Computed values

BiRuF₇ in No. 2 / r2SCAN+rVV10 / maximum local magnetic moment: 1.13 Bohr magnetons / Js: 0.00 T / magnetic energy difference ΔE = E_other − EFM (lowest-energy other order): -1 meV per magnetic atom
BaSrHf₂N₄ in No. 166 / DFT (r2SCAN) / density ρ: 8.88 g cm⁻³ / E_hull (compound itself excluded from the hull): 111 meV atom⁻¹ / energy of cohesion: 5.95 eV/atom